DFT results

- H-covered Si(001)-2×1, strained by −3.0% in its plane, reaction H* + H* → H2(g) (recombinative desorption) at the two atoms of one dimer (Si-H and Si-H), 2.22 nm² surface cell: transition-state theory on ωB97M-V//r2SCAN+rVV10 with a CCSD(T) cluster correction (remark: r2SCAN+rVV10 missed its lab check on barriers) log10 of the rate constant of crossing the barrier in s⁻¹ (400 °C) -8.1, log10 of the rate constant of crossing the barrier in s⁻¹ (600 °C) -3.2, log10 of the rate constant of crossing the barrier in s⁻¹ (800 °C) -0.1, log10 of the rate constant of crossing the barrier in s⁻¹ (1000 °C) 2.1
- InGaZnO4 (P2/m), Zn on In's site, Ga and Zn ordered in rows, charge 0, spin 1/2, on the In site with 6 O at a mean 2.19 Å, about C2h symmetry, nucleus: Zn with 4 O at 1.97 to 2.00 Å, 2.0 Å from the atom with the most spin, mean of 4 alike: DFT-HSE06 quadrupole coupling eQVzz/h of ⁶⁷Zn 6.18 MHz, field-gradient asymmetry η 0.30, net spin on the atom (in its Voronoi cell) 0.006 electrons, net s spin on the atom (in its PAW sphere) -0.002 electrons, net d spin on the atom (in its PAW sphere) 0.009 electrons
- reaction Ru(dmpd)2* → Ru(dmpd)* + dmpd* on Ru(10-11), dmpd: 2,4-dimethylpentadienyl: RPBE//rev-vdW-DF2 (remark: this method puts whole depositions too far uphill) reaction energy (each species adsorbed separately) -3.31 eV
- interstitial oxygen in a stack of amorphous ZrO₂ sandwiched between Pt(111) electrodes, distance to the outermost electrode plane 0.9 Å, interface 2, sheet density 9.9×10¹³ cm⁻²: LAK (remark: one site in one model; run without spin) number of Bader electrons that the electrode gains from the defect -0.94, Bader charge of the O atom -1.00 e